Simulation summary

formula; symmetry; system; theory; remark; result
CoPtNi₃; No. 160; -; EAM (force field); -; bulk modulus 180 GPa
Fe₂S₃N; No. 6; -; HSE06; doubtful; calculated band gap 0.7 eV
CaTiN₂; No. 59; -; optB88-vdW; doubtful: it includes the strain energy of another functional's geometry; formation energy -1.7 eV per atom
TaH2; Fm-3m; (111) surface, 5.2 Å film; r2SCAN; -; work function 4.3 eV
CsScCdBr₆; No. 149; (11-20) surface, 3.5 Å film; PBEsol; -; surface energy 0.1 J/m²
Zr₂NbPd; No. 123; -; r2SCAN; -; formation energy -0.3 eV per atom
Hf2ReS3Se2Te; Cm; -; r2SCAN+rVV10; doubtful: the cell and its end members may not have kept one structure; energy of mixing from Hf3S3Se2Te and Re3S3Se2Te in the Cm structure -58.34 meV/atom
BaMg₆Zn₄; No. 187; -; HSE06; -; density of states within about 0.4 eV of the Fermi level 0.345 states/eV per atom